With r2SCAN+U, we obtain for CaCo2O4 (Pnma) a DOS effective mass m$_{d}$* of the conduction band of 3.6 m_0, an effective density of states in the conduction band at room temperature of 1.7e+20 cm^-3, an energy difference between the first and second conduction bands of 0.00 eV, a hole mass of 5.8 m_0, a m$_{dh}$* of 4.9 m_0 and an effective DOS N$_{v}$ (T = 300 K) of 2.7e+20 cm^-3.
With r2SCAN+rVV10, we obtain for InAuSe$_{2}$ (C2) a DOS effective mass m$_{d}$* of the conduction band of 0.63 m_0, an effective density of states in the conduction band at room temperature of 1.3e+19 cm^-3, an energy difference between the first and second conduction bands of 0.91 eV, a hole mass of 1.5 m_0, a m$_{dh}$* of 2.0 m_0 and an effective DOS N$_{v}$ (T = 300 K) of 7e+19 cm^-3.